r2SCAN run on 2H-aluminum nitride, Co_Al defect, charge state -1, 3 unpaired electrons finished: Co–N distance to the 3 nearest N neighbors = 2.01 Å, radial force constant k_r between Co and each of its 3 nearest N neighbours = 6.0 eV/Å², distance between Co and its 4th closest N neighbour = 2.02 Å, spring constant along the line from cobalt to the 4th closest nitrogen atom = 5.2 eV/Å²